With hybrid DFT (HSE06), we obtain for Fe on Ga's site next to P on N's site in wurtzite GaN (P63mc) (charge 0, spin 5/2, about C3v symmetry, nucleus: Ga with 4 N at 1.96 to 1.97 Å, 5.54 Å from the atom with the most spin) (remark: the isotropic part lacks core polarization) a ⁶⁹Ga principal hyperfine coupling constant (smallest in magnitude) of -2.27 MHz, a ⁶⁹Ga principal hyperfine coupling constant (second largest in magnitude) of -2.69 MHz and a largest-magnitude principal value of the ⁶⁹Ga hyperfine tensor of -2.69 MHz. Calculations on Mg substituting for Ga adjacent to S substituting for O (MgGa–SO) in beta-gallium oxide (charge 0, spin 1/2, on the O site with 3 Ga at a mean 1.91 Å and the Ga site with 6 O at a mean 2.00 Å, about C1 symmetry, nucleus: Ga with 5 O at 1.93 to 2.08 Å and 1 S at 2.33 Å, 2.33 Å from the atom with the most spin) with hybrid DFT (HSE06) (remark: this charge is never the stable one; the isotropic part lacks core polarization) yield a ⁶⁹Ga principal hyperfine coupling constant (smallest in magnitude) of -40.1 MHz, a ⁶⁹Ga principal hyperfine coupling constant (second largest in magnitude) of -40.9 MHz and a largest-magnitude principal value of the ⁶⁹Ga hyperfine tensor of -42.8 MHz.